Computed values

* Nb5Pt [P-1]: r2SCAN elastic Debye temperature 314.5 K
* BaCaBiBr [R-3m]: PBEsol elastic Debye temperature 157.3 K
* Sn2Ni3Sb [Cmcm, No. 63]: PBEsol elastic Debye temperature 331.7 K
* ZnBeTe2 [Pmn2_1, No. 31]: PBEsol elastic Debye temperature 268.8 K
* AgAlSTe [Cc]: PBEsol elastic Debye temperature 226.8 K
* Pb3HgTe4 [Pm-3m, No. 221]: PET-OMat-S (machine-learned potential) elastic Debye temperature 148.1 K
* Sr2SiGeS6 [Fm-3m, No. 225]: r2SCAN elastic Debye temperature 383.7 K
* Ni4CuPt2Rh [I4/mmm, No. 139]: MACE-MPA-0 (machine-learned potential) elastic Debye temperature 380.4 K
* Ru2Cu3Al5 [C2/m]: MACE-MPA-0 (machine-learned potential) elastic Debye temperature 450.3 K
* NiIr2Ti3Si3 [P-62m, No. 189]: PBEsol elastic Debye temperature 410.2 K
* InCdRbI5Br [P1, No. 1]: r2SCAN elastic Debye temperature 97.85 K
* Mg3CaF8 [Immm, No. 71]: HSE06 elastic Debye temperature 526.9 K
* Al2CoSi2 [C2/m, No. 12]: PBEsol elastic Debye temperature 542.5 K
* PdNiPt10 [Cm, No. 8]: MACE-MPA-0 (machine-learned potential) elastic Debye temperature 195.0 K
* Ni3Pt2GeSi3 [Amm2, No. 38]: PET-OMat-S (machine-learned potential) elastic Debye temperature 243.4 K
* Pd6AuZn2 [Fmmm]: PBEsol elastic Debye temperature 280.1 K
* GaCuZnBeS4 [I-4, No. 82]: r2SCAN elastic Debye temperature 424.9 K
* ZrHf4C2N3 [C2/m, No. 12]: PBEsol elastic Debye temperature 570.1 K
* Ni3Pd2Mn2Fe [P2/m, No. 10]: MACE-MPA-0 (machine-learned potential) (remark: not the ground state) elastic Debye temperature 397.0 K
* RbKZn2P2 [P-3m1]: PBEsol elastic Debye temperature 318.9 K
* PdHfGe [Pnma, No. 62]: PET-OMat-S+D3(BJ) (machine-learned potential) elastic Debye temperature 330.9 K
* TiZrGe2O8 [I-4, No. 82]: r2SCAN elastic Debye temperature 584.3 K
* SnCdNaKS4 [I-4, No. 82]: PBEsol elastic Debye temperature 194.1 K
* Ba2As5P [Cm, No. 8]: HSE06 elastic Debye temperature 227.1 K